Simulation summary

formula  symmetry  functional  result
Sr3Ca3GeS8  R-3m  DFT (PBEsol)  C13 34.30 GPa; C33 93.07 GPa; C44 38.36 GPa; Poisson's ratio (Hill) 0.244; longitudinal wave speed cL in a polycrystal 5.510 km s⁻¹; speed of sound (shear waves, polycrystal) 3.208 km s⁻¹
TaPd2In  P4/mmm  DFT (r2SCAN)  volume 16.8 Å^3/atom